Computed values

[LAK on r²SCAN geometries] amorphous InGaZnO4, Ga atom (bonded to 4 O; 3.33 Å from the defect) at interstitial H (charge -1; as H on metal; nearest metals Zn at 1.7 Å, Zn at 1.8 Å, In at 2.2 Å, Zn at 2.5 Å and In at 3.2 Å) (remark: such values missed their lab check; a learned potential made the glass; usually not the lowest form at this charge): ⁷¹Ga quadrupolar coupling constant C_Q = 17.6 MHz